DFT results

With PET-OMAD-S (machine-learned potential), we obtain for Au₂AgIn (space group P4/mmm) a bulk modulus K of 113 GPa.

Calculations on CsCP (space group R3m) with PET-OMat-S (machine-learned potential) yield a bulk modulus K of 7 GPa.

With PET-OMat-S (machine-learned potential), we obtain for ordered Mg₀.₂₅Cd₀.₇₅Se₀.₅Te₀.₅ (space group Cmm2) a bulk modulus K of 39 GPa.

Calculations on B2Al5As4Sb3 (space group R3m) with PBEsol yield a bulk modulus K of 69 GPa.

Calculations on CaMg₂Se₃ (space group Immm) with PET-OMAD-S (machine-learned potential) yield a bulk modulus K of 59 GPa.

With PBEsol, we obtain for RhPt₃ (space group Pmmm) a bulk modulus K of 292 GPa.

Calculations on MgTiGa₆ (space group P4/mmm) with PBEsol yield a bulk modulus K of 80 GPa.

With PBEsol, we obtain for BeZnS₂ (space group Pmn2₁) a bulk modulus K of 86 GPa.

Calculations on CaYbCo₄Ge₄ (space group Cmmm) with PBEsol (remark: doubtful: it relaxed to a cell whose proportions differ from the given one's by over 8%) yield a bulk modulus K of 118 GPa.

Calculations on NaAgMgSiTe₄ (space group I4̄) with PBEsol yield a bulk modulus K of 32 GPa.

Calculations on La₂GaSi₂ (space group P4/mbm) with PET-OMat-S (machine-learned potential) yield a bulk modulus K of 56 GPa.

With PBEsol, we obtain for Mg₂LaCu (space group F4̄3m) a bulk modulus K of 51 GPa.

With HSE06, we obtain for Pt₆AgSb (space group Fm3̄m) a bulk modulus K of 223 GPa.

Calculations on TaSb₄ (space group C2/c) with PET-OMat-S (machine-learned potential) yield a bulk modulus K of 55 GPa.

Calculations on MnPt7 (space group Fm-3m) with HSE06 (remark: not the ground state) yield a bulk modulus K of 247 GPa.

Calculations on Mg₃BN₃ (magnesium boron nitride) (space group P4/mmm) with PET-OMAD-S (machine-learned potential) yield a bulk modulus K of 121 GPa.